First-principles data

With r2SCAN, we obtain for the (01-13) face of trigonal C4N2Ta3Ti3 (space group #164) a γ_surf of 1.94 J m-2.
With r2SCAN, we obtain for the (0001) face of hexagonal B4HfLu (space group #191) a γ_surf of 3.26 J m-2.
With r2SCAN+rVV10, we obtain for the (10-17) face of rhombohedral AsLu2Te (space group #166) a γ_surf of 0.99 J m-2.
Calculations on the (11-24) face of trigonal AlO6TeY (space group #163) with r2SCAN yield a γ_surf of 1.41 J m-2.
Calculations on the (10-10) surface of Cu2Mg2CdTe4 (space group P-3m1) with r2SCAN+rVV10 yield a γ_surf of 0.48 J m-2.
Calculations on the (1 2 0) face of orthorhombic Al3CN3Si (space group #31) with r2SCAN yield a γ_surf of 2.13 J m-2.
With r2SCAN+rVV10, we obtain for the (101) surface of VO2F (space group Pnma) a γ_surf of 0.26 J m-2.
Calculations on the (0001) face of hexagonal ZIS (space group #164) with r2SCAN+rVV10 yield a γ_surf of 0.13 J m-2.
With r2SCAN, we obtain for the (0 0 1) face of tetragonal Cu2Rb2S4Ti (space group #132) (different surface termination) (remark: may be polar) a γ_surf of 0.96 J m-2.
Calculations on the (0 1 0) face of orthorhombic As2CsInZn (space group #62) with r2SCAN+rVV10 yield a γ_surf of 0.54 J m-2.
Calculations on the (2 1 1) face of orthorhombic CrNi2O8W (space group #59) with r2SCAN yield a γ_surf of 0.60 J m-2.
Calculations on the (111) surface of WBO4 (space group Amm2) with r2SCAN (remark: may be polar) yield a γ_surf of 0.89 J m-2.
With r2SCAN, we obtain for the (101) surface of Be2SnSiP4 (space group I-4) (remark: may be polar) a γ_surf of 1.22 J m-2.
Calculations on the (1 1 1) face of orthorhombic Bi2O12Sr2Ti3Zn (space group #35) with r2SCAN yield a γ_surf of 1.07 J m-2.
Calculations on the (1 0 -1) face of triclinic Mg4N12P6Te (space group #1) with r2SCAN (remark: may be polar) yield a γ_surf of 1.56 J m-2.
With r2SCAN+rVV10, we obtain for the (2 0 -1) face of monoclinic ordered CsBr0.5Cl2.5 (space group #11) (remark: perhaps lowered by a distortion) a γ_surf of 0.23 J m-2.
With r2SCAN, we obtain for the (0001) face of rhombohedral Al6O12W (space group #148) a γ_surf of 1.51 J m-2.
Calculations on the (11-20) face of rhombohedral BeSeTeZn (space group #160) with r2SCAN+rVV10 yield a γ_surf of 0.55 J m-2.
With r2SCAN+rVV10, we obtain for the (100) surface of Li2MgCd4SiTe8 (space group I-4m2) a γ_surf of 0.32 J m-2.
With r2SCAN, we obtain for the (312) surface of Si4C3 (space group I213) (remark: may be polar) a γ_surf of 2.07 J m-2.
With r2SCAN+rVV10, we obtain for the (0 1 0) face of monoclinic ordered GaTiTa0.75Nb0.25O6 (space group #6) a γ_surf of 1.29 J m-2.
With r2SCAN+rVV10, we obtain for the (1 1 -1) face of triclinic HgO8SmW2 (space group #2) a γ_surf of 0.63 J m-2.
With r2SCAN, we obtain for the (1 1 2) face of tetragonal lutetium nickel borocarbide (LuNi2B2C) (space group #139) (spin-restricted) a γ_surf of 1.79 J m-2.
With r2SCAN+rVV10, we obtain for the (01-12) face of rhombohedral ordered Ga0.2Al0.8As (space group #160) a γ_surf of 1.10 J m-2.